(001)-oriented Nd3Cu4Ge4 surface (Immm), outermost layer a half-occupied layer of Nd, subsurface NdGe2 by DFT-r2SCAN -> work function φ 2.29 eV
(110)-oriented Ca5MgZn2 surface (I4/mcm), outermost layer a half-occupied layer of Ca2Mg2, subsurface 2 Ca by DFT-r2SCAN -> work function φ 2.82 eV
Zr5AlSb3 (P63/mcm), (10-10) surface, ending in Sb over Zr by DFT-r2SCAN -> work function φ 4.13 eV
(100)-oriented RhPtIn4 surface (P4/mmm), outermost layer PtIn2, subsurface RhIn2 by DFT-r2SCAN -> work function φ 4.36 eV
(10-11)-oriented ZnTi3N2 surface (P63/mmc), outermost layer Zn (out of ZnN), subsurface Ti, Ti, N (out of ZnN), Ti, N, ZnN and Ti by DFT-r2SCAN -> work function φ 3.48 eV
(01-11)-oriented Sr3Mg2Cu2As4 surface (P-3m1), outermost layer Sr (out of SrAs), subsurface Cu, As (out of SrAs) and As by DFT-r2SCAN -> work function φ 2.27 eV
AgMn3Cr8S16 (R3m), (0001) surface, ending in Mn over 3 S and S by DFT-r2SCAN -> work function φ 6.30 eV
(101)-oriented SrMgZnGe2 surface (I-4m2), outermost layer Mg, subsurface Ge by DFT-r2SCAN -> work function φ 3.67 eV
(101)-oriented gamma''-NbNi3 surface (I4/mmm), outermost layer a half-occupied layer of Ni, subsurface Ni and Nb by DFT-r2SCAN -> work function φ 4.63 eV
(010)-oriented Mn5B6 surface (Cmmm), outermost layer Mn, subsurface B and B by DFT-r2SCAN -> work function φ 3.43 eV
(101)-oriented MgMnRh4Ga2 surface (P4/mmm), outermost layer a half-occupied layer of Rh, subsurface 2 Ga by DFT-r2SCAN -> work function φ 4.64 eV
(110)-oriented CaNiPt surface (Imma), outermost layer NiPt, subsurface Ca by DFT-r2SCAN -> work function φ 4.19 eV